{"formula": "aqueous acid attack by H3O⁺ on cluster-modeled SiO2 (SiF3-OSiH3) with hydrolytic Si-O bond rupture", "case": "microsolvated by 3 extra waters, 1 mol/L etchant, associative route", "xc": "ωB97M-V/C-PCM//B3LYP-D4", "remark": "this method missed its lab check; the change with temperature is unreliable; probably too high, as the hydronium must stay beside the bond", "log10 k (Eyring, per bond, k in s⁻¹, 80 °C, 1 M etchant)": -2.8, "log10 k (Eyring, per bond, k in s⁻¹, 160 °C, 1 M etchant)": -2.0}
{"formula": "MeCHO adsorbed on 4H-SiC(0001), with one OH on each top Si atom", "case": "non-dissociative adsorption, θ = 1.02 nm⁻²", "xc": "rev-vdW-DF2//r²SCAN+rVV10", "remark": "not checked against measurements; an idealized termination", "adsorption energy, defined as E(adsorbate/surface) − E(surface) − E(free adsorbate) [eV]": -0.32}
{"formula": "gaseous V(OH)3⁺", "case": "doublet, cation of: trihydroxovanadium", "xc": "ωB97X-D3(BJ)", "stockholder (Hirshfeld) charge on V [e]": 0.90, "partial charge per OH ligand by Hirshfeld partitioning [e]": 0.03, "Hirshfeld ρ_s(V)": 1.04, "spin population on each coordinated hydroxide from Hirshfeld analysis": -0.01}
{"formula": "oxygen vacancy in amorphous indium–gallium–zinc oxide (In:Ga:Zn atomic ratio 2:1:3)", "case": "162-atom cell, configuration 4, Fermi energy at the conduction band edge, ½O2 reference", "xc": "HSE06 (relaxed in HSE06)", "remark": "a learned potential made the glass; not checked against measurements", "formation energy E^f[X^q] of the lowest-energy site, q = 0 [eV]": 2.47}
{"formula": "free pair of neutral nitrogen and chlorine atoms", "case": "minimum-energy electronic state among those found", "xc": "scalar-relativistic r²SCAN", "highest occupied molecular orbital energy at a separation of 0.8 Å [eV]": -4.58, "highest occupied molecular orbital energy at a separation of 0.9 Å [eV]": -4.55, "highest occupied molecular orbital energy at a separation of 1 Å [eV]": -4.72, "highest occupied molecular orbital energy at a separation of 1.1 Å [eV]": -4.98, "highest occupied molecular orbital energy at a separation of 1.2 Å [eV]": -5.32, "highest occupied molecular orbital energy at a separation of 1.3 Å [eV]": -5.71}
{"formula": "gas-phase reaction Si(CH3)3(N(CH3)2) + Si(OH)(NH2)3 → Si(CH3)3(OSi(NH2)3) + HN(CH3)2", "case": "second reactant: a molecular model of a silanol on nitride; surface modeled: silicon nitride", "xc": "transition-state theory with Eckart tunneling on r²SCAN-D4//ωB97X-D3(BJ)", "remark": "not checked against measurements", "log10 rate constant (cm3 molecule-1 s-1, 100 °C, high-P limit)": -24.4, "log10 rate constant (cm3 molecule-1 s-1, 200 °C, high-P limit)": -22.9, "log10 rate constant (cm3 molecule-1 s-1, 300 °C, high-P limit)": -21.9, "log10 rate constant (cm3 molecule-1 s-1, 400 °C, high-P limit)": -21.2}
{"formula": "displacement of 4 H2O from aqueous [Co(C6H4O2)(H2O)4] by C6H4O2²⁻ to form [Co(C6H4O2)2]²⁻", "case": "ligand, in any protonation state: catecholate", "xc": "PBE0-D3(BJ)/SMD//B3LYP-D4 with no outer waters", "remark": "the same calculation in ωB97M-V/SMD missed its lab check; the method's mean absolute error on like measurements is 8.8 log units", "lg K for complex formation at 25 °C": 22.5}
{"formula": "an extra Zn atom in amorphous AlN", "case": "charge +1, Fermi level at mid-gap, mean over cells' lowest sites", "xc": "HSE06 on r²SCAN geometries", "remark": "not checked against measurements; a learned potential made the glass", "solution energy relative to a free Zn atom [eV]": 0.28}
{"formula": "the aqueous cleavage of the Ge-Ge bond of Ge(GeH3)(OH)2-GeH3 (a cluster model of germanium) by two HF", "case": "3 further explicit waters, etchant at 1 mol/L, its parts already together, associative path", "xc": "r²SCAN-D4/SMD//B3LYP-D4", "remark": "this method missed its lab check; in ωB97M-V/SMD it lies below a neighboring minimum, so is no barrier from that side", "ΔG‡(TS1) relative to separated reactants (Ge–F formation + 2 H transfers, 25 °C) [kJ mol⁻¹]": 39.4}
{"formula": "gas-phase GaF(NH2) fragmentation yielding GaF and NH2", "xc": "ωB97M-V//ωB97X-D3(BJ)", "remark": "not checked against measurements", "bond dissociation energy D_0 [eV]": 1.12}
{"formula": "TiN(001)/amorphous Al2O3/TiN(001) with an excess of 5.2 O atoms nm⁻²", "case": "O atom (bonded to 1 Ti at 1.80 Å and 2 Al at 1.88 to 1.96 Å; 1.9 Å into the amorphous Al2O3 from the electrode's outer plane) in a stack", "xc": "r²SCAN ΔSCF", "remark": "atoms' shifts narrowly missed their lab check; one small model of the interface; the stack has a lower, rebuilt form; the shift's zero is unsure by a few tenths of an eV", "O 1s XPS chemical shift referenced to the average binding energy of amorphous Al2O3 sites 3 to 5.5 Å from the metal [eV]": -0.79}
{"formula": "regular C-C bond with added O near the interface of SiO2 on the polar faces of 4H-SiC (model 4)", "case": "1.1 Å inside 4H-SiC from interface 1, SiO2/4H-SiC on the (0001) Si face", "xc": "hybrid DFT (HSE06)", "remark": "one site in one model; the passivant doesn't stay bonded at the defect; the defect moves or rebonds away from this site; this method missed its lab check", "C-13 A_iso for the atom with the most unpaired spin in the +1 charge state [MHz]": 259.1}
{"formula": "aqueous equilibrium [MoO3(OH)]⁻ + C6H6O2 ⇌ [MoO2(C6H4O2)(OH)(H2O)]⁻", "case": "ligand, in any protonation state: catecholate", "xc": "DLPNO-CCSD(T)/CBS//B3LYP-D4 plus ωB97M-V/SMD solvation with no outer waters", "remark": "not checked against measurements, and ωB97M-V/SMD's mean absolute error on binding constants is 8.1 log units", "logarithmic equilibrium constant log K at 25 °C": 0.3}
{"formula": "reaction of aqueous HF with Ge(SiH3)(OH)2-H (a cluster model of SiGe) that breaks the Ge-H bond", "case": "reactants plus 3 explicit H2O, etchant conc. 1 M, direct non-adduct route", "xc": "ωB97M-V/SMD//B3LYP-D4", "remark": "this method missed its lab check; the change with temperature is unreliable; a lower path may exist; ωB97M-V's barriers for Ge and SiGe are far above those from measured etch rates", "maximum Gibbs energy rise from the reactants or any minimum to a later transition state at 80 °C [kJ mol⁻¹]": 125.6, "log10 k (Eyring, per bond, k in s⁻¹, 80 °C, 1 M etchant)": -5.7}
{"formula": "the aqueous equilibrium [HfF3(OH)3]²⁻ + HF ⇌ [HfF4(OH)2]²⁻ + H2O", "xc": "LC-ωPBE-D3(BJ)/SMD//B3LYP-D4 with no outer waters", "remark": "not checked against measurements, and ωB97M-V/SMD's mean absolute error on binding constants is 8.1 log units", "logarithmic equilibrium constant log K at 25 °C": 14.1}
{"formula": "Mo at the Σ11 (113)[1-10] STGB in fcc Cu", "case": "substituted for Cu, areal solute concentration 1.18 atoms/nm²", "xc": "r²SCAN + Landauer transport", "remark": "this method missed its lab check on pure metals' clean boundaries; what a magnetic solute adds depends strongly on the functional; the functionals differ on the solute's moment; may not be converged", "spin-up RA product [fΩ m²]": 0.750, "spin-down areal resistance [fΩ m²]": 0.772}